DFT results

compound & case & functional & remark & result \\
\hline
Mo(110), with half a layer of O in threefold hollows (2×1) & one impact of a neutral 50 eV Ar atom, incident along the normal, on a line that passes 0.72 Å from O 1.1 Å above the top and 0.97 Å from Mo 0.1 Å below the top, slab at 0 K, depths below the host's highest atom, negative above it & r2SCAN molecular dynamics & one trajectory, not a mean & shortest projectile–atom distance in the 0.8 fs snapshot 3.30 Å; shortest projectile–atom distance in the 5 fs snapshot 2.67 Å; shortest projectile–atom distance in the 9.2 fs snapshot 2.06 Å; shortest projectile–atom distance in the 13.6 fs snapshot 1.56 Å; shortest projectile–atom distance in the 18.5 fs snapshot 1.39 Å; shortest projectile–atom distance in the 26 fs snapshot 1.52 Å \\
bare monoclinic HfO2(-111) & one impact of a neutral 25 eV He atom, incident along the normal, on a line that passes 0.80 Å from O 1.2 Å below the top and 1.59 Å from Hf 1.2 Å below the top, slab at 0 K, depths below the host's highest atom, negative above it & r2SCAN molecular dynamics & one trajectory, not a mean & shortest projectile–atom distance in the 0.4 fs snapshot 3.09 Å; shortest projectile–atom distance in the 2.2 fs snapshot 2.70 Å; shortest projectile–atom distance in the 4.1 fs snapshot 2.10 Å; shortest projectile–atom distance in the 6 fs snapshot 1.52 Å; shortest projectile–atom distance in the 8.1 fs snapshot 1.11 Å; shortest projectile–atom distance in the 10.7 fs snapshot 1.27 Å \\
chlorine-terminated Si0.5Ge0.5 (100) in the 2×1 reconstruction with singly capped dimer atoms & one impact of a neutral 25 eV Kr atom, normal incidence, aimed 0.1 Å from the highest Si atom, on a line passing 0.64 Å from an Cl 1.9 Å above the top and 0.10 Å from an Si at the top, slab at 0 K, depths below the host's highest atom, negative above it & r2SCAN molecular dynamics & one trajectory, not a mean & shortest projectile–atom distance in the 57.8 fs snapshot 2.94 Å; shortest projectile–atom distance in the 76.2 fs snapshot 2.71 Å; shortest projectile–atom distance in the 132.5 fs snapshot 2.57 Å; shortest projectile–atom distance in the 216.5 fs snapshot 3.17 Å; shortest projectile–atom distance in the 258.5 fs snapshot 3.23 Å; shortest projectile–atom distance in the 336.5 fs snapshot 4.13 Å \\